Q: What does r2SCAN meta-GGA give for Au2 In1 Pd1 [F$\bar{4}$3m]?
A: The DOS(E$_F$) is 0.31 per eV per atom.

Task: estimate the r2SCAN meta-GGA result for Sn1 Sr1 Zn1 [P6$_3$/mmc].
Answer: DOS(E$_F$) 0.13 per eV per atom